Computed values

With AMSET without the carriers' screening of phonons (r2SCAN's bands fitted to HSE06's, with spin-orbit coupling), we obtain for Au3AgO6 (space group No. 1) (temperature: 900, bands: hse06, carriers: electrons, doping: 19) an electron POP scattering rate at 900 K (undoped crystal) of 83.8 per ps, a σ (AMSET, n_e = 10¹⁹ cm⁻³, T = 900 K) of 5 S/cm and a S (AMSET, n_e = 10¹⁹ cm⁻³, T = 900 K) of -525 μV K⁻¹. Calculations on sulvanite-type TaCu3Se4 (temperature: 900, bands: hse06, carriers: electrons, doping: 19) with AMSET without the carriers' screening of phonons (r2SCAN's bands fitted to HSE06's, with spin-orbit coupling) yield an electron POP scattering rate at 900 K (undoped crystal) of 36.8 per ps and a S (AMSET, n_e = 10¹⁹ cm⁻³, T = 900 K) of -550 μV K⁻¹.